Computed values

crystal & space group & system & method & m$_{h}$* (harmonic average over directions) [m0] & strain energy [meV/atom] & mean in-plane normal stress in the tension-positive convention [GPa] \\
\hline
Zn3SSeTe & P3m1 & +0.75% biaxial strain in the (0001) plane & PBE & 0.209 & 0.745 & 0.800 \\